First-principles data

* HfNbO4 (R-3m): DFT (r2SCAN) density of states within about 0.2 eV of the Fermi energy 0.978 states/eV per atom
* GeSi4C4Sn (Imm2), -1% biaxial strain in the (001) plane: GFN1-xTB (tight binding) V/N 13.1 Å^3/atom
* ScTaCl8 (P2), -1% biaxial strain in the (001) plane: r²SCAN+rVV10 computed minimum direct energy gap 2.431 eV
* ordered Sn0.5Ge0.5O, 2D slab: DFT-PBEsol average in-plane Young's modulus of the sheet 13.93 N/m